MACE-MPA-0 (machine-learned potential) gives orthorhombic ordered Sn0.5Ge0.2Si0.3 in Imm2 a Debye temperature (elastic) of 210.4 K.
DFT (r2SCAN) gives CdB2PbO6 in R-3 (+2.4% biaxial strain in the (10-10) plane) a lattice parameter c of 16.47 Å, a density of 6.247 g/cm3, an average nearest-neighbor distance ⟨d_NN⟩ of 1.551 Å, a minimum first-shell coordination distance d_min of B of 1.377 Å, a distance from boron to the furthest atom in its first coordination sphere of 1.381 Å and an out-of-plane strain normal to (10-10) of -1.948 %.